Calculated properties

Q: What does AM05 give for Zn$_{4}$W$_{2}$Ti$_{5}$Zr (space group No. 139)?
A: The calculated electronic band gap is 0.00 eV.

Task: estimate the HSE06 hybrid DFT result for Zn$_{4}$Au$_{4}$CdMgBa$_{2}$ (space group No. 12) (same cell size and shape as Ba$_{2}$MgInAu$_{4}$Zn$_{4}$).
Answer: calculated electronic band gap 0.00 eV

Q: What does rSCAN give for GaInYSc (space group No. 99)?
A: The calculated electronic band gap is 0.00 eV.

Q: What does r2SCAN meta-GGA give for LiZrPtIn (space group F-43m) (+1% biaxial strain in the (001) plane)?
A: The calculated electronic band gap is 1.23 eV.

Q: What does WC give for Dy2ScInO (space group P4/mmm)?
A: The calculated electronic band gap is 0.00 eV.

Q: What does AM05 give for La2NbAsO8 (space group I-4m2) (+2% biaxial strain in the (100) plane, other dimensions held)?
A: The calculated electronic band gap is 4.23 eV.

Task: estimate the DFT (PBEsol) result for Al8Ga (space group I4/mmm).
Answer: calculated electronic band gap 0.00 eV

Q: What does r²SCAN-L give for TiHf$_{2}$CN$_{2}$ (space group No. 139) (same cell size and shape as Hf$_{2}$ZrCN$_{2}$)?
A: The calculated electronic band gap is 0.00 eV.